{"formula": "LiAsF6", "sg": "R-3", "case": "Si-on-As substitution (Si_As), 1/4 substitution", "xc": "LDA", "remark": "doubtful: it includes the strain energy of another functional's geometry", "ΔE_sub [eV]": -2.27}
{"formula": "SiSSe", "case": "P substituting for Se in a sheet, 1 in 12", "xc": "PBE", "remark": "doubtful: it includes the strain energy of another functional's geometry", "ΔE_sub [eV]": 1.61}
{"formula": "MoWSe3Te", "sg": "P3m1", "case": "As-on-Te substitution (As_Te), 1/4 substitution", "xc": "LAK", "remark": "doubtful: it includes the strain energy of another functional's geometry", "ΔE_sub [eV]": 0.40}
{"formula": "Ag3LiO2", "sg": "Ibam", "case": "Cd-on-Li substitution (Cd_Li), 1/4 substitution", "xc": "revPBE", "remark": "doubtful: it includes the strain energy of another functional's geometry", "ΔE_sub [eV]": 2.16}